We ran ωB97M-V/SMD//B3LYP-D4 on the aqueous cleavage of the Ge-Si bond of GeH2(SiH3)-SiH3 (a cluster model of SiGe) by F⁻ (6 further explicit waters, etchant at 1 mol/L, direct path with no adduct) (remark: this method missed its lab check; rough, as its top isn't a saddle; ωB97M-V's barriers for Ge and SiGe are far above those from measured etch rates) and found that its Gibbs energy barrier at 25 °C (largest rise from the reactants or any minimum reached first) is 161.0 kJ/mol, its log10 of the Eyring rate per bond in s⁻¹ (25 °C, 1 mol/L of etchant) is -15.4 and its log10 of the second-order Eyring rate constant per bond in L mol⁻¹ s⁻¹ (25 °C, dilute limit) is -15.4.

When Ir on Hf's site in HfO2 [Pca21] is calculated with r²SCAN with HSE06 band edges (remark: spin-orbit coupling matters here, and is left out; less sure for a partly filled d or f shell; an unsure finite-size correction; the host's gap may be too narrow), the transition level above valence band (-3/-5) is 4.74 eV and the transition level below conduction band (-3/-5) is 1.34 eV.

We ran r2SCAN meta-GGA on W at the Σ7 (321)[-111] symmetric tilt grain boundary in fcc Cu (1.05 solute atoms per nm²) (remark: this method missed its lab check) and found that its segregation energy from its most stable site in bulk Cu (negative if bound) (most stable site) is -0.53 eV.

When outward B diffusion at Nb(110) (B areal density 1.6 nm⁻², from the energetically preferred site 2.15–4.3 Å below the surface to that in the top 2.15 Å) is calculated with BEEF-vdW on rescaled rev-vdW-DF2 geometries (remark: not checked against measurements), the overall barrier (without zero-point energy) is 1.14 eV.

When an O atom (bonded to 3 In and 1 Zn; 3.84 Å from the defect) at interstitial H (charge +1; as a hydroxyl; nearest metals In at 2.4 Å, Zn at 2.4 Å, In at 2.7 Å, Zn at 2.7 Å and In at 2.7 Å) in amorphous oxide of In and Zn in the atomic ratio 1:1 is calculated with r2SCAN meta-GGA (remark: not checked against measurements; a learned potential made the glass; without the cell's charged background, about 0.2 eV higher per unit of positive charge; with the core hole its sign may differ), the initial-state O 1s binding-energy shift (relative to its element's mean in the defect-free film) is 0.32 eV and the initial-state O 1s binding-energy shift (relative to the same atom without the defect) is 0.12 eV.

We ran RPBE//r²SCAN+rVV10 on the reaction Sn* + N2H4(g) → Sn(N2H4)* at a top Sn atom (originally bonded to 6 F) on SnF4(001) surface (in-plane supercell area: 1.65 nm2) (remark: not checked against measurements) and found that its reaction energy of the ligand's uptake is -1.44 eV.

We ran optB86b-vdW on r²SCAN geometries on Pt at an interstitial site (Pt_{i}) in ZrC [#225] (remark: not checked against measurements; it pushes an atom of C off its site) and found that its solution energy (against bulk Pt) is 5.93 eV.

We ran r²SCAN+rVV10//rev-vdW-DF2 on the reaction SiHF* → SiF* + H* on Si-terminated HfSi(210) (axes b < c < a) (remark: not checked against measurements) and found that its reaction energy (each species adsorbed separately) is 0.42 eV.